{"compound": "gaseous Si(nBu)F2", "system": "name: butyldifluorosilicon", "method": "binary-encounter-Bethe (BEB) theory on Hartree-Fock orbitals with an ωB97M-V threshold", "remark": "not checked against measurements", "peak total electron-impact ionization cross section [Å²]": 14.4, "electron energy at the peak of the ionization cross section [eV]": 84}
{"compound": "bare (001) surface of C54-TiSi2", "system": "C atom (bonded to H, O and 2 C) of intact adsorbed AlMe2(OiPr), at a coverage of 0.64/nm²", "method": "RPBE ΔSCF on r2SCAN+rVV10 geometries", "remark": "not checked against measurements; the thin slab distorts; the surface is metastable, as it has a lower form; a bond of the surface opens", "core-level C 1s binding-energy shift (relative to C bonded to H, O and 2 C in gaseous AlMe2(OiPr), after adding the adsorbate-free surface's work function) [eV]": -1.27}
{"compound": "baddeleyite-type hafnium oxide", "system": "Na-for-Hf substitution, net magnetization 1 μB (q = 0), 0 μB (q = -1), metastable geometry for q = 0", "method": "DFT-r2SCAN", "remark": "the host also self-traps holes; such energies were too low in their lab check", "vertical photoionization energy (hole release from charge 0) [eV]": 1.52}
{"compound": "amorphous-phase InGaZnO4", "system": "Zn atom (bonded to 4 O; 2.25 Å from the defect) at an O vacancy (charge +2; the missing O was bonded to 3 In and 1 Zn; nearest metals In at 2.1 Å, Zn at 2.2 Å, In at 2.4 Å, In at 2.9 Å and Ga at 3.0 Å)", "method": "DFT-r2SCAN", "remark": "not checked against measurements; a learned potential made the glass; without the cell's charged background, about 0.2 eV higher per unit of positive charge; with the core hole its sign may differ", "initial-state Zn 1s binding-energy shift (relative to its element's mean in the defect-free film) [eV]": -0.07, "initial-state Zn 1s binding-energy shift (relative to the same atom without the defect) [eV]": -0.05}
{"compound": "diamond cubic silicon", "space_group": "Fd-3m, No. 227", "system": "C–Ge complex (C_i–Ge_Si), charge state +1, Cs symmetry", "method": "DFT-r2SCAN", "bond length C-Si (the shortest at the defect, 64-site cell, one k-point) [Å]": 1.768, "net spin moment [μB]": 1}
{"compound": "gaseous SiBr2Cl2", "method": "PBE0-D3(BJ)", "Si-Cl distance [Å]": 2.03, "Si-Br distance [Å]": 2.19}
{"compound": "nickel monosilicide (NiSi)", "space_group": "Pnma, No. 62", "system": "anti-site disordering, long-range order parameter S = 0.50, with 1 fully ordered and 0 fully disordered", "method": "DFT-PBEsol", "remark": "the lattice partly rebuilt itself on relaxing; a cell changed shape, which a film might not allow", "typical distance from Ni to the nearest Ni [Å]": 2.48, "typical distance from Ni to the nearest Si [Å]": 2.26, "typical distance from Si to the nearest Si [Å]": 2.50}
{"compound": "amorphous Si3N4 surface with 4.3 NH2 nm⁻² and 4.3 NH nm⁻²", "system": "reaction N-H* + HfCp2Cl2 → N-Hf(C5H5)2Cl* + HCl (HfCp2Cl2 = dichlorobis(cyclopentadienyl)hafnium) at a full inhibitor layer of acetic acid (bound by AcOH + NH2* → C2H3O2* + NH3; 4.3 per nm²), in-plane cell area 1.16 nm²", "method": "optB88-vdW//r2SCAN+rVV10", "remark": "not checked against measurements; its edge-sharing tetrahedra may be unusually reactive; one patch of a glass that a learned potential made; the slab has a lower form", "reaction energy (from the separated reactants to the separated products) [eV]": 1.91}
{"compound": "cubic rocksalt (B1) GaN with calcium and titanium substituting 8.33% and 8.33% of the cations, respectively", "system": "fully relaxed, single Ga40Ca4Ti4N48 SQS", "method": "HSE06 on r2SCAN+rVV10 geometries", "remark": "not checked against measurements", "highest filled level relative to the wurtzite phase's (aligned at the anions) [eV]": 0.10, "lowest empty level relative to the wurtzite phase's (aligned at the anions) [eV]": -0.19}
{"compound": "thermal ALD of TiAl on Al-terminated γ-TiAl(110) from Ti(N(CH3)2)4, then Al(CH3)3", "system": "doses: 10 Pa for 2 s then 100 Pa for 10 s, with 5 s purges", "method": "a mean-field microkinetic model on RPBE//rev-vdW-DF2 (worse than guessing on published processes)", "remark": "this model missed its lab check; the model has no sink for the precursor's carbon, so any that stays limits growth; saturation is unsure, as dense layers rebuild the surface; no growth of TiAl, with solid TiC favoured; that may be false, as this functional puts deposition too far uphill; not yet steady", "net Al growth per cycle (200 °C) [atoms/nm²]": 0.017, "net Ti growth per cycle (200 °C) [atoms/nm²]": 0.00}
{"compound": "ordered Hf0.5Zr0.5O2", "space_group": "Pc, No. 7", "system": "Ti-for-Hf substitution, polar orthorhombic phase, Hf and Zr in alternate (001) planes, charge -2, spin 1, about C1 symmetry, nucleus: Ti with 7 O at 2.15 to 2.41 Å, part of the defect and with the most spin", "method": "r2SCAN on HSE06 geometries", "remark": "transition-metal guests' couplings missed their lab check; the orbital term is left out, and may be large; in a test radical the isotropic part was over 25% off the all-electron value", "axial ⁴⁷Ti hyperfine coupling b (A∥ = a + 2b) [MHz]": -1.68}
{"compound": "bare Mo(110)", "system": "reaction [C5H7O2]* + MoOF4 → F* + [C5H7O2]MoOF3* at a full inhibitor layer of acetylacetone (enol) (bound by Hacac → C5H7O2* + ½ H2; 3.3 per nm²), 1.54 nm² cell, gas at 10 Pa", "method": "transition-state theory on r2SCAN+rVV10", "remark": "not checked against measurements; each molecule is taken to wait as the bound ion; from a constrained structure, not a true saddle; the adsorbed precursor is ionized, so this holds only at about one per cell; the product can fall back, so it assumes a further step that takes 1 s; with estimated vibrations", "log10 of the net rate per site in s⁻¹, ignoring competing reactions (250 °C)": -6.0, "log10 of the net rate per site in s⁻¹, ignoring competing reactions (400 °C)": -7.3, "log10 of the net rate per site in s⁻¹, ignoring competing reactions (550 °C)": -8.4}
{"compound": "interstitial B at the coincidence interface of B20 CoSi(001) with O-terminated α-quartz SiO2(0001)", "system": "A = 1.54 nm² per solute, coincidence lattice of 8:7 surface meshes, azimuthal rotation 0°, SiO2 strained by 2.9% and 1.8%", "method": "RPBE", "remark": "the same calculation in r2SCAN missed its lab check; an idealized interface, with no sites tried inside the SiO2; the partner has distorted; the host has moments that may be an artifact; the interface was relaxed in a higher electronic state; the conductor would break within itself first; the fracture surfaces are metastable; the bare oxygen-rich face may have a lower form", "Rice-Wang change in the work of separation per solute atom (negative if embrittling) (solute on the CoSi fracture surface) [eV]": 0.36}
{"compound": "C2H4 adsorbed on an isolated graphene sheet", "system": "molecular adsorption, coverage 0.77 nm⁻²", "method": "r2SCAN+rVV10", "deformation energy of the surface [eV]": 0.00, "deformation energy of the adsorbate [eV]": 0.00, "interaction energy of the deformed adsorbate and surface [eV]": -0.20, "nonlocal dispersion term of the adsorption energy [eV]": -0.12, "zero-point energy change on adsorption [eV]": 0.02, "highest harmonic wavenumber of the adsorbate [cm-1]": 3217}
{"compound": "ruthenium aluminide (RuAl)", "space_group": "Pm-3m, No. 221", "system": "freestanding (100) thin film (t = 0.75 nm), 5 atomic layers, Al-terminated on both sides, ordered Cl adlayer of 5.6 atoms/nm² on the top surface, T = 300 K, transport along [011]", "method": "DFT-r2SCAN", "remark": "not checked against measurements", "ballistic conductance per width (Fermi level shifted by -0.2 eV) [G₀/nm]": 8.03, "ballistic conductance per width (Fermi level shifted by -0.1 eV) [G₀/nm]": 7.29, "ballistic conductance per width (Fermi level shifted by +0.1 eV) [G₀/nm]": 4.97, "ballistic conductance per width (Fermi level shifted by +0.2 eV) [G₀/nm]": 5.21}
{"compound": "zirconium silicate (ZrSiO4)", "space_group": "I4_1/amd, No. 141", "system": "vacancy–vacancy complex (V_Zr–V_O), charge -2, atom: O with 1 Si at 1.59 Å and 1 Zr at 2.07 Å, 2.2 Å from the defect", "method": "HSE06 ΔSCF on r2SCAN geometries", "remark": "such values missed their lab check", "core-level O 1s binding-energy shift (relative to the perfect crystal) [eV]": -1.88}